Computed values

an As dangling bond (backed by one As, one Ga and one In) with added O near the interface of Al2O3 on As-terminated In0.5Ga0.5As(001), 0.9 Å into the In0.5Ga0.5As from interface 1, the upper As-terminated (001) face of In0.5Ga0.5As against Al2O3
functional: HISS
remark: one site in one model; a lower structure may be missing; the passivant also bonds to other atoms; the passivant doesn't stay bonded at the defect; the defect moves or rebonds away from this site; the same calculation in HSE06 missed its lab check
E_t − E_v (-1/-3), In₀.₅Ga₀.₅As: 0.56 eV

Ga vacancy point defect near the junction of InP(001) and In₀.₅Ga₀.₅As lattice-coherent with it in the plane, 2.3 Å into the In₀.₅Ga₀.₅As from interface 1, site bonded to 4 As
functional: TASK
remark: one site in one model; the same calculation in HSE06 missed its lab check
E_t − E_v (-2/-3), In₀.₅Ga₀.₅As: 0.54 eV